{"compound": "La2MgNiO6", "space_group": "R-3", "method": "r²SCAN+rVV10", "ρ [g cm⁻³]": 6.72, "energy above the convex hull of competing phases [meV per atom]": -54, "crystal binding energy relative to isolated atoms [eV per atom]": 6.13}
{"compound": "Ti2B3", "space_group": "Cmcm", "method": "r²SCAN", "ρ [g cm⁻³]": 4.56, "energy above the convex hull of competing phases [meV per atom]": 1, "crystal binding energy relative to isolated atoms [eV per atom]": 6.62, "electronic density of states at the Fermi level N(E_F) [per eV per atom]": 0.27}
{"compound": "Mn2Y2O7", "space_group": "Fd-3m", "method": "r²SCAN+U", "ρ [g cm⁻³]": 5.45, "energy above the convex hull of competing phases [meV per atom]": -53}
{"compound": "InAgCa2", "space_group": "Pmma", "method": "r²SCAN", "ρ [g cm⁻³]": 4.72, "energy above the convex hull of competing phases [meV per atom]": 17, "electronic density of states at the Fermi level N(E_F) [per eV per atom]": 0.57}
{"compound": "Nb5Ca5O17", "space_group": "Pnnm", "method": "r²SCAN", "ρ [g cm⁻³]": 4.46, "energy above the convex hull of competing phases [meV per atom]": 27, "crystal binding energy relative to isolated atoms [eV per atom]": 6.52, "electronic density of states at the Fermi level N(E_F) [per eV per atom]": 0.10}
{"compound": "Na4SnSe4", "space_group": "P-421c", "method": "r²SCAN", "ρ [g cm⁻³]": 3.59, "energy above the convex hull of competing phases [meV per atom]": -30, "crystal binding energy relative to isolated atoms [eV per atom]": 3.06, "lab value": "Na4SnSe4 (tetragonal): density 3.61 g/cm³ (single crystal, calculated from X-ray cell)"}
{"compound": "chalcopyrite CuAlSe2", "space_group": "I-42d", "method": "r²SCAN", "ρ [g cm⁻³]": 4.78, "energy above the convex hull of competing phases [meV per atom]": -38, "crystal binding energy relative to isolated atoms [eV per atom]": 3.90, "lab value": "density 4.7 g/cm³ (chalcopyrite)"}
{"compound": "Ga2AuZr", "space_group": "P4/mmm", "method": "r²SCAN", "ρ [g cm⁻³]": 10.17, "energy above the convex hull of competing phases [meV per atom]": 1, "crystal binding energy relative to isolated atoms [eV per atom]": 4.25, "electronic density of states at the Fermi level N(E_F) [per eV per atom]": 0.33}
{"compound": "CoCu2Sr2O2Se2", "space_group": "I4/mmm", "method": "r²SCAN+rVV10", "ρ [g cm⁻³]": 6.23, "energy above the convex hull of competing phases [meV per atom]": 23, "crystal binding energy relative to isolated atoms [eV per atom]": 4.68}
{"compound": "Hf2Cu2Ga3", "space_group": "I4/mmm", "method": "r²SCAN", "ρ [g cm⁻³]": 10.53, "energy above the convex hull of competing phases [meV per atom]": 133, "crystal binding energy relative to isolated atoms [eV per atom]": 4.45, "electronic density of states at the Fermi level N(E_F) [per eV per atom]": 0.34}
{"compound": "MoY6O12", "space_group": "R-3", "method": "r²SCAN+rVV10", "ρ [g cm⁻³]": 5.37, "energy above the convex hull of competing phases [meV per atom]": -5, "crystal binding energy relative to isolated atoms [eV per atom]": 7.10}
{"compound": "Ca4Bi2O", "space_group": "I4/mmm", "method": "r²SCAN+rVV10", "ρ [g cm⁻³]": 5.41, "energy above the convex hull of competing phases [meV per atom]": -65, "crystal binding energy relative to isolated atoms [eV per atom]": 4.16}
{"compound": "PtRuV2", "space_group": "Cmmm", "method": "r²SCAN", "ρ [g cm⁻³]": 11.98, "energy above the convex hull of competing phases [meV per atom]": 41, "crystal binding energy relative to isolated atoms [eV per atom]": 5.79, "electronic density of states at the Fermi level N(E_F) [per eV per atom]": 0.57}
{"compound": "MnCrSb2", "space_group": "P-3m1", "method": "r²SCAN", "ρ [g cm⁻³]": 6.71, "energy above the convex hull of competing phases [meV per atom]": 5, "crystal binding energy relative to isolated atoms [eV per atom]": 3.14, "electronic density of states at the Fermi level N(E_F) [per eV per atom]": 0.36}
{"compound": "MgSnF6", "space_group": "R-3", "method": "r²SCAN", "ρ [g cm⁻³]": 3.99, "energy above the convex hull of competing phases [meV per atom]": -94, "crystal binding energy relative to isolated atoms [eV per atom]": 4.45}
{"compound": "AgCs3Te2", "space_group": "R-3c", "method": "r²SCAN+rVV10", "ρ [g cm⁻³]": 4.08, "energy above the convex hull of competing phases [meV per atom]": 39, "crystal binding energy relative to isolated atoms [eV per atom]": 2.73}
{"compound": "Sn2CdAs2", "space_group": "I4_1/amd", "method": "r²SCAN+rVV10", "ρ [g cm⁻³]": 5.61, "energy above the convex hull of competing phases [meV per atom]": 58, "crystal binding energy relative to isolated atoms [eV per atom]": 2.96, "electronic density of states at the Fermi level N(E_F) [per eV per atom]": 0.21}
{"compound": "GaBaN", "space_group": "Cmcm", "method": "r²SCANh", "ρ [g cm⁻³]": 5.40, "energy above the convex hull of competing phases [meV per atom]": 61}
{"compound": "HoKSe2", "space_group": "R-3m", "method": "r²SCAN+rVV10", "ρ [g cm⁻³]": 5.35, "energy above the convex hull of competing phases [meV per atom]": -201}
{"compound": "Cd7HgTe8", "space_group": "F-43m", "method": "r²SCAN+rVV10", "ρ [g cm⁻³]": 6.01, "energy above the convex hull of competing phases [meV per atom]": 1, "crystal binding energy relative to isolated atoms [eV per atom]": 2.33}
{"compound": "Nb4Zr12C15O", "space_group": "R3m", "system": "treated as non-magnetic", "method": "r²SCAN", "ρ [g cm⁻³]": 6.89, "crystal binding energy relative to isolated atoms [eV per atom]": 7.66, "electronic density of states at the Fermi level N(E_F) [per eV per atom]": 0.243}
{"compound": "2H-VSe2", "method": "r²SCAN+rVV10", "ρ [g cm⁻³]": 5.61, "energy above the convex hull of competing phases [meV per atom]": 6, "crystal binding energy relative to isolated atoms [eV per atom]": 4.30}
{"compound": "Hg24Zn7MoSe32", "space_group": "C2", "method": "r²SCAN+rVV10", "ρ [g cm⁻³]": 7.48, "energy above the convex hull of competing phases [meV per atom]": 68, "crystal binding energy relative to isolated atoms [eV per atom]": 2.24, "electronic density of states at the Fermi level N(E_F) [per eV per atom]": 0.05}
{"compound": "Cu2GaBSe4", "space_group": "I-4", "method": "r²SCAN+rVV10", "ρ [g cm⁻³]": 5.70, "energy above the convex hull of competing phases [meV per atom]": 30, "crystal binding energy relative to isolated atoms [eV per atom]": 3.90}
{"compound": "V2Ca2SrO8", "space_group": "R-3", "method": "r²SCAN+U", "ρ [g cm⁻³]": 3.89, "energy above the convex hull of competing phases [meV per atom]": -22}
{"compound": "Ga2Hg5Se8", "space_group": "I-4m2", "method": "r²SCAN+rVV10", "ρ [g cm⁻³]": 7.25, "energy above the convex hull of competing phases [meV per atom]": 21, "crystal binding energy relative to isolated atoms [eV per atom]": 2.47, "lab value": "Ga2Hg5Se8 (cubic): density 7.3806 g/cm³ (X-ray density)"}
{"compound": "Sn2Ag3", "space_group": "Pnma", "method": "r²SCAN+rVV10", "ρ [g cm⁻³]": 8.96, "energy above the convex hull of competing phases [meV per atom]": 65, "crystal binding energy relative to isolated atoms [eV per atom]": 3.22, "electronic density of states at the Fermi level N(E_F) [per eV per atom]": 0.35}
{"compound": "Sr2PtGa3", "space_group": "P-6m2", "method": "r²SCAN", "ρ [g cm⁻³]": 6.40, "energy above the convex hull of competing phases [meV per atom]": 21, "crystal binding energy relative to isolated atoms [eV per atom]": 3.70, "electronic density of states at the Fermi level N(E_F) [per eV per atom]": 0.59}
{"compound": "RbMn4Se8", "space_group": "R-3m", "method": "r²SCAN", "ρ [g cm⁻³]": 4.05, "energy above the convex hull of competing phases [meV per atom]": -1, "crystal binding energy relative to isolated atoms [eV per atom]": 3.42, "electronic density of states at the Fermi level N(E_F) [per eV per atom]": 0.41}
{"compound": "Nb2NiO6", "space_group": "Pbcn", "method": "r²SCAN+U", "ρ [g cm⁻³]": 5.61, "energy above the convex hull of competing phases [meV per atom]": -41}
{"compound": "Sc4AuS2", "space_group": "Cmcm", "method": "r²SCAN", "ρ [g cm⁻³]": 5.30, "energy above the convex hull of competing phases [meV per atom]": 12, "crystal binding energy relative to isolated atoms [eV per atom]": 5.14, "electronic density of states at the Fermi level N(E_F) [per eV per atom]": 0.43}
{"compound": "Pd3Ca2Sb4", "space_group": "I4/mmm", "method": "r²SCAN", "ρ [g cm⁻³]": 6.96, "energy above the convex hull of competing phases [meV per atom]": 20, "crystal binding energy relative to isolated atoms [eV per atom]": 3.73, "electronic density of states at the Fermi level N(E_F) [per eV per atom]": 0.41}